Calculations on a layer of atomic O on the Cu(111) surface (9.9 O atoms/nm²) with BEEF-vdW on rescaled rev-vdW-DF2 geometries (remark: the same calculation in rev-vdW-DF2 missed its lab check on pure metals; the layer reconstructs the surface, and other reconstructions may be lower; metastable, as a structure with a displaced host atom lies over 1 eV lower) yield a mean E_ads per O from H2O(g) with release of H2(g), negative for exothermic adsorption of 1.34 eV. Calculations on a layer of atomic O on the Si-terminated MnP-type RhSi(011) surface (axes b < a < c, 10.1 O atoms/nm²) with rev-vdW-DF2 (remark: this method missed its lab check on pure metals; the layer reconstructs the surface, and other reconstructions may be lower; metastable, as a structure with a displaced host atom lies over 1 eV lower) yield a mean E_ads per O from H2O(g) with release of H2(g), negative for exothermic adsorption of -0.23 eV. Calculations on a layer of atomic O on the Si-terminated C49-TiSi2(021) surface (axes a < c < b, 4.9 O atoms/nm²) with rev-vdW-DF2 (remark: this method missed its lab check on pure metals; the real surface would probably be partly covered by its own adatoms) yield a mean E_ads per O from H2O(g) with release of H2(g), negative for exothermic adsorption of -1.33 eV. With rev-vdW-DF2, we obtain for a layer of atomic O on the Si-terminated ZrSi2(021) surface (axes c < a < b, 4.9 O atoms/nm²) (remark: this method missed its lab check on pure metals) a mean E_ads per O from H2O(g) with release of H2(g), negative for exothermic adsorption of -1.30 eV. With rev-vdW-DF2, we obtain for a layer of atomic O on the Si-terminated PtSi(011) surface (axes b < a < c, 5.1 O atoms/nm²) (remark: this method missed its lab check on pure metals; the layer reconstructs the surface, and other reconstructions may be lower) a mean E_ads per O from H2O(g) with release of H2(g), negative for exothermic adsorption of -1.03 eV.